Calculated properties

formula & space group & system & functional & lowest direct HSE06+G0W0 bandgap with SOC [eV] & Eg^dir − Eg (HSE06+G0W0, with SOC) [eV] \\
\hline
strontium niobium oxide SrNb₂O₄ & Pbcm & start: HSE06 & G₀W₀@HSE06 (with r2SCAN's spin-orbit coupling added) & 2.41 & 0.32 \\
silver magnesium aluminum selenide AgMg₂AlSe₄ & I4̄2m & start: HSE06 & G₀W₀@HSE06 (with r2SCAN's spin-orbit coupling added) & 3.67 & 0.02 \\